LDA run on AlIn3P2As2 (space group Amm2), ordered, space group Amm2, 42% unlike pairs (remark: doubtful: it includes the strain energy of another functional's geometry) finished: energy relative to the Pmm2 order = 5.751 meV/atom
HSE06 run on ordered GaAs0.25Sb0.75 (space group Amm2), ordered, space group Amm2, 42% unlike pairs (remark: doubtful: it includes the strain energy of another functional's geometry) finished: energy relative to the Pmm2 order = 7.619 meV/atom
r2SCAN run on TaBa2ScO6 (space group P4/mmm), ordered, space group P4/mmm, 33% unlike pairs finished: energy relative to the Pmm2 order = 0.654 meV/atom
PBE+D3(BJ) run on ZnHg2PbTe4 (space group P1) (remark: doubtful: it includes the strain energy of another functional's geometry) finished: energy relative to the Pmm2 order = -29.03 meV/atom
PBE+D3 run on ordered InP0.5Sb0.5 (space group P-4m2), ordered, space group P-4m2, 67% unlike pairs (remark: doubtful: it includes the strain energy of another functional's geometry) finished: energy relative to the Pmm2 order = 3.452 meV/atom
LDA (VWN) run on Sc2InGaN4 (space group Pmmm) (remark: doubtful: it includes the strain energy of another functional's geometry) finished: energy relative to the Pmm2 order = 12.90 meV/atom
optB88-vdW run on Ti2SrBaO6 (space group P4/mmm) (remark: doubtful: the cells may differ in a second way, such as a distortion that only some of them made, so their differences needn't come from the stated change) finished: energy relative to the Pmm2 order = 5.956 meV/atom
LDA run on Al2GaInN4 (space group P1) (remark: doubtful: it includes the strain energy of another functional's geometry) finished: energy relative to the Pmm2 order = 1.109 meV/atom